{"formula": "NaLiSrBr4", "sg": "Cm", "xc": "PET-OMAD-S (machine-learned potential)", "formation enthalpy [eV atom⁻¹]": -1.9}
{"formula": "MgCdZnTe3", "sg": "Cm", "xc": "DFT (PBEsol)", "formation enthalpy [eV atom⁻¹]": -0.5}